First-principles data

RuAl (ruthenium aluminide) (Pm-3m), Sb impurity, element-rich limits at μi = μi(pure element) or where a vacancy formation energy reaches zero, other compounds neglected; PBEsol on r²SCAN geometries (remark: the same calculation in r2SCAN missed its lab check; this route is in doubt); activation energy for Al-vacancy-mediated diffusion at equilibrium under Ru-rich conditions, referenced to the most stable site: 5.69 eV; equilibrium activation energy for diffusion by the Al vacancy mechanism, relative to its most stable site (Al-rich limit): 7.54 eV
single Sn atom adsorbed on Au(111); transition-state theory on PBEsol with r²SCAN+rVV10's prefactor (remark: the same calculation in r2SCAN+rVV10 missed its lab check on barriers); per-path rate constant for hopping in the lowest-barrier direction at 25 °C: 1.5e+10 s⁻¹; per-path rate constant for hopping in the lowest-barrier direction at 100 °C: 3.8e+10 s⁻¹